We ran PBEsol on r2SCAN geometries on Ir substituting for Ta (Ir(Ta)) in Ta4N5 (I4/m, #87) (remark: not checked against measurements) and found that its solution energy of Ir relative to bulk Ir and bulk Ta is 5.93 eV.

We ran PBEsol on r2SCAN geometries on Ca substituting for Mo (Ca(Mo)) in Mo3Si (Pm-3n, #223) (rich limits set by the pure elements or spontaneous vacancies, ignoring other compounds) (remark: not checked against measurements) and found that its defect formation energy of dissolved Ca, Mo-rich chemical potentials, bulk Ca reference is 2.70 eV and its defect formation energy of dissolved Ca, Si-rich chemical potentials, bulk Ca reference is 2.21 eV.

When Cr substituting for Ir (Cr(Ir)) in IrSi (Pnma, #62) (rich limits set by the pure elements or spontaneous vacancies, ignoring other compounds) is calculated with PBEsol on r2SCAN geometries (remark: not checked against measurements), the defect formation energy of dissolved Cr, Ir-rich chemical potentials, bulk Cr reference is 1.12 eV and the defect formation energy of dissolved Cr, Si-rich chemical potentials, bulk Cr reference is -0.34 eV.

When an interstitial F atom (F(i)) in CoSi2 (Fm-3m, #225) (most stable site, F taken from F2 gas) is calculated with RPBE on rescaled r2SCAN geometries (remark: not checked against measurements), the solution energy without ZPE correction is -0.27 eV and the ΔE_sol (with r2SCAN ZPE correction) is -0.26 eV.

We ran RPBE on rescaled r2SCAN geometries on an interstitial C atom (C(i)) in ZrB2 (P6/mmm, #191) (most stable site, C next to 2 B, C taken from diamond) (remark: not checked against measurements) and found that its solution energy without ZPE correction is 4.35 eV.

We ran optB86b-vdW on r2SCAN geometries on Ge substituting for Ir (Ge(Ir)) in IrO2 (P4_2/mnm, #136) (remark: not checked against measurements) and found that its solution energy of Ge relative to bulk Ge and bulk Ir is -2.13 eV.

We ran DFT (r2SCAN) on O trapped at a vacancy of Si in MoSi2 (I4/mmm, #139) (O next to 2 Si and 1 Mo, including the vacancy's formation, O taken from H2O with release of H2, removed Si referred to the pure element) (remark: not checked against measurements; vacancy energies converge slowly with the cell's size in this crystal) and found that its solution energy without ZPE correction is 3.94 eV and its E_sol (with ZPE) is 3.71 eV.

When Cl trapped at a vacancy of Co in CoSi (P2_13, #198) (Cl next to 5 Si and 2 Co, including the vacancy's formation, Cl taken from HCl with release of H2, removed Co referred to the pure element) is calculated with r2SCAN+rVV10 on rescaled r2SCAN geometries (remark: not checked against measurements), the solution energy without ZPE correction is 7.32 eV and the ΔE_sol (with r2SCAN ZPE correction) is 7.32 eV.